amorphous In-Ga-Zn oxide (In:Ga:Zn = 4:2:3), Zn atom (neighbours O at 1.92, 2.00 and 2.06 Å; H at 1.64 Å; nearest metal Zn at 2.98 Å; 1.64 Å from the defect) at an O vacancy holding one H (charge -1; as H on metal; the missing O was bonded to 2 In and 2 Zn; nearest metals In at 1.7 Å, In at 2.1 Å, Zn at 2.3 Å, Zn at 2.3 Å and In at 3.2 Å) / LAK ΔSCF on r2SCAN geometries (remark: not checked against measurements; a learned potential made the glass; metals trap two of the electrons, and in HSE06 such forms are almost never as stable as charge +1; without the cell's charged background, about 0.2 eV higher per unit of positive charge) / Zn 2p core-level shift (CLS) from the mean Zn binding energy in the pristine film -0.04 eV
the second transition state in the aqueous cleavage of the Si-O bond of Si(C(CH3)3)(OH)2-OSiH3 (a cluster model of a low-k film or a silane's monolayer) by acid hydrolysis with H3O⁺, 3 further explicit waters, etchant at 1 mol/L, associative path; at this point: Si-O breaks / ωB97M-V/SMD//B3LYP-D4 / Wiberg index of the scissile Si–O bond to the leaving group 0.23 / central Si atomic charge (IAO) 1.77 e / q_IAO(leaving O) -0.85 e
polar orthorhombic (space group No. 29) HfO₂ with Ca on 3.12% of cation sites, compensating V_O on 1.56% and uncompensated V_O on 1.56% of O sites, zero stress, single Hf₃₁CaO₆₂ SQS, single domain, axis 1 ∥ long axis, axis 3 ∥ P (fluorite reference) / HSE06 hybrid DFT (remark: not checked against measurements) / elastic stiffness coefficient c11 (Voigt notation) 362 GPa / elastic stiffness coefficient c22 (Voigt notation) 398 GPa / elastic stiffness coefficient c33 (Voigt notation) 395 GPa / elastic stiffness coefficient c23 (Voigt notation) 129 GPa / elastic stiffness coefficient c13 (Voigt notation) 107 GPa / elastic stiffness coefficient c12 (Voigt notation) 141 GPa
gas-phase ligand-exchange TS for TaH(CH₃)₂Cl₂ + AlH₃ → TaH₂(CH₃)Cl₂ + AlH₂(CH₃), singlet PES, step 2/2 / ωB97X-D3(BJ) / r_Al–C (bond formed during the reaction) 2.05 Å / Mayer bond order for the aluminum–carbon bond established in the course of the reaction 0.72
N/Ru(101̄0) with 8.7 N atoms nm⁻² adsorbed on the originally clean surface, reaction N(g) → N(surface), simulation cell with a 0.92 nm² cross-section parallel to the surface / rev-vdW-DF2//r2SCAN+rVV10 (remark: r2SCAN+rVV10 missed its lab check; r2SCAN+rVV10's magnetism here may be an artefact) / mean ΔE_rxn from zero up to this coverage -5.78 eV
reaction in which gaseous IrCl(CO)₃ and Al(N(CH₃)₂)3 swap ligands to produce gaseous Ir(N(CH₃)₂)(CO)₃ and Al(N(CH₃)₂)2Cl / collision-limit rate theory on PBE0-D3(BJ)//ωB97X-D3(BJ) (remark: not checked against measurements; no saddle was found, and the real rate may be far lower; the pair may be trapped as a complex) / upper bound on log10 k_HPL at 100 °C (k in cm³/molecule/s) -10.1 / upper bound on log10 k_HPL at 200 °C (k in cm³/molecule/s) -9.9 / upper bound on log10 k_HPL at 300 °C (k in cm³/molecule/s) -9.8 / upper bound on log10 k_HPL at 400 °C (k in cm³/molecule/s) -9.8
cubic Nb [Im3̄m], substitutional-interstitial Ta-O pair (Ta on the Nb site), 3.69 Å pair in a 108-site cell, 2 host atoms common to both first shells, O–Nb coordination number 6 / PBEsol on rescaled r2SCAN geometries (remark: not checked against measurements) / binding energy of the complex (positive if association is favoured) 0.003 eV
HfO2/SiO2 on Si0.75Ge0.25(001) strained to Si, Si atom (bonded to 1 Cl at 2.07 Å, 2 Si at 2.36 to 2.43 Å and 1 Ge at 2.41 Å; bonded to the added Cl; 0.5 Å into the Si0.75Ge0.25 from the Si0.75Ge0.25/SiO2 interface at the channel's upper face) at a Si dangling bond (backed by two Si and one Ge) with added Cl (charge 0; 0.5 Å into the amorphous SiO2 from the Si0.75Ge0.25/SiO2 interface at the channel's upper face) in a stack / PBEsol ΔSCF on HSE06 geometries (remark: atoms' shifts narrowly missed their lab check; one small model of the interface; the alloy is an ordered stand-in; the frozen core made Si's shifts 12% too large in test molecules) / Si 2p XPS chemical shift relative to the average binding energy inside defect-free Si₀.₇₅Ge₀.₂₅ 0.84 eV / silicon 2p chemical shift excluding final-state screening, referred to the average photoemission line inside the Si₀.₇₅Ge₀.₂₅ without the defect 0.67 eV / Si 2p final-state shift vs. the average peak position in the interior of the pristine Si₀.₇₅Ge₀.₂₅ 0.17 eV
a-InGaZnO (In:Ga:Zn = 2:1:3), Zn atom (bonded to 4 O; 3.77 Å from the defect) at an O vacancy (charge +2; the missing O was bonded to 2 In and 2 Zn; nearest metals In at 2.3 Å, In at 2.6 Å, Zn at 2.7 Å, Zn at 3.0 Å and Zn at 3.1 Å) / r2SCAN meta-GGA (remark: such values missed their lab check; a learned potential made the glass) / ⁶⁷Zn quadrupolar coupling constant C_Q -14.8 MHz / EFG asymmetry parameter η 0.44
cubic ZnS, Sb-for-Zn substitution (SbZn) / HSE06 hybrid DFT / Sb–S nearest-neighbour bond length for charge +3 2.37 Å / Sb displacement from the ideal lattice site, charge state +3 0.00 Å / Sb–S nearest-neighbour bond length for charge +2 2.47 Å / Sb displacement from the ideal lattice site, charge state +2 0.03 Å / Sb–S nearest-neighbour bond length for charge +1 2.53 Å / Sb displacement from the ideal lattice site, charge state +1 0.33 Å
zinc-blende GaP [F-43m], Cd on Ga's site next to O on P's site, charge -1, spin 1/2, about C3v symmetry, nucleus: P with 4 Ga at 2.36 to 2.40 Å, 2.4 Å from the atom with the most spin, mean of 6 alike / HSE06 hybrid DFT (remark: this charge is never the stable one; probably depends on the cell's size; the isotropic part lacks core polarization) / smallest-magnitude principal value of the ³¹P hyperfine tensor 49.7 MHz / intermediate-magnitude principal value of the ³¹P hyperfine tensor 52.7 MHz / ³¹P HFC Azz (principal value of largest magnitude) 65.0 MHz
gas-phase dissociation Si(GeH3)(NMe2)3 → Si(NMe2)3 + GeH3 / B2GP-PLYP-D3(BJ)//ωB97X-D3(BJ) (remark: not checked against measurements) / bond dissociation energy (BDE) at 0 K 3.27 eV